Computed values

Task: estimate the DFT (LDA) result for GeS2 (#141).
Answer: lowest zone-center optical phonon frequency (negative if imaginary) -176.6 cm^-1

Q: What does rigid-ion Morse (force field) give for Sr4TiSnO8 (C2/m) (remark: doubtful)?
A: The Debye temperature derived from elastic moduli is 449.8 K.

Q: What does TPSS give for Ti2CAs (#166)?
A: The enthalpy of formation is -0.91 eV per atom.

Task: estimate the PET-OMat-S (machine-learned potential) result for ScZr2N3 (#164) (cell parameters taken from YZr2N3) (remark: without LO-TO splitting).
Answer: top zone-centre optical mode 465 cm^-1